Computed values

tetragonal dicobalt boride (Co₂B) (space group I4/mcm), Au substitutional on Co (AuCo), 1 in 16
functional: DFT (PBEsol)
density of states within about 0.4 eV of the Fermi energy: 1.007 states/eV per atom
spin polarization ratio near the Fermi energy: -45.21 %
total spin magnetic moment of the cell: 13.17 Bohr magnetons
maximum local spin moment: 1.275 Bohr magnetons

monoclinic CaTlBr₃ (space group P2₁/m), 2D sheet, 1 layer
functional: DFT-LDA
computed minimum direct energy gap: 3.758 eV

trigonal CaMg₂S₃ (space group P3̄m1), (112̄0) face, 9.4 Å film
functional: revTPSS
remark: doubtful: it includes the strain energy of another functional's geometry
surface energy γ: 1.0 J/m²

monoclinic Co₇Pt₃ (space group C2/m), (110) face, 14.0 Å film
functional: DFT (PBEsol)
density of states within about 0.2 eV of the Fermi energy: 1.206 states/eV per atom
spin polarization ratio near the Fermi energy: -66.15 %
maximum local spin moment: 1.940 Bohr magnetons

cubic MgZrPdCu (space group F4̄3m), (110) face, 11.3 Å film
functional: DFT (r2SCAN)
electron work function: 3.7 eV

TiNbMo2N4 (space group P-6m2), (11-20) surface, 4.3 Å film
functional: hybrid DFT (HSE06)
electron work function: 3.7 eV

tetragonal NbMoCr₂C₂ (space group P4mm), neutral Cr-site vacancy (VCr) (site 2 of 2), 24-atom cell
functional: DFT (r2SCAN)
density of states within about 0.4 eV of the Fermi energy: 0.563 states/eV per atom

orthorhombic La₄Lu₂IrTe₂ (space group Amm2)
functional: optPBE-vdW
remark: doubtful: the cell and its end members may not have kept one structure
mixing enthalpy with respect to P6̄2m La₆IrTe₂ and P6̄2m Lu₆IrTe₂: 118.5 meV atom⁻¹

monoclinic Hf₃TaS₄Se₄ (space group Cm), neutral antisite Se on the S sublattice (SeS) (site 2 of 4), 24-atom cell
functional: r²SCAN+D3(BJ)
density of states within about 0.4 eV of the Fermi energy: 0.262 states/eV per atom

orthorhombic Ba₃Ge₂Si₂ (space group Immm), neutral Ge self-interstitial (Geᵢ), 35-atom cell
functional: hybrid DFT (HSE06)
density of states within about 0.4 eV of the Fermi energy: 0.358 states/eV per atom

monoclinic IrInO₄ (space group P2₁/c)
functional: mBEEF
ΔHf: -1.2 eV atom⁻¹

VNbO4 (space group I-4m2), P substituting for O (next to 1 Nb and 2 V), 1 in 20
functional: DFT (r2SCAN)
spin polarization ratio near the Fermi energy: 70.85 %
total spin magnetic moment of the cell: 6.652 Bohr magnetons
maximum local spin moment: 1.624 Bohr magnetons

monoclinic Cd₅S₃Se₂ (space group C2), neutral Cd-site vacancy (VCd) (site 3 of 3), 30-atom cell, from the pure elements
functional: hybrid DFT (HSE06)
remark: doubtful: it includes the strain energy of another functional's geometry
formation energy: 4.9 eV

tetragonal Ta₂MoCo (space group P4/mmm), (110) face, 6.7 Å film
functional: SG4
density of states within about 0.2 eV of the Fermi energy: 0.979 states/eV per atom

rhombohedral PdNi₂Ge₄ (space group R3̄m), neutral Ge-site vacancy (VGe) (6-fold site), 28-atom cell, from the pure elements
functional: MACE-MPA-0 (machine-learned potential)
formation energy: 1.7 eV

tetragonal TiHg (space group P4/mmm), (101) face, 14.4 Å film
functional: DFT (PBEsol)
remark: doubtful
electron work function: 4.5 eV